Computed values

DFT-PBEsol gives a 2D sheet of Pb₄SO₃ (remark: doubtful: the cell and its end members may not have kept one structure) an E_mix (reference: PbO and PbS sheets of the same type) of 129.0 meV atom⁻¹.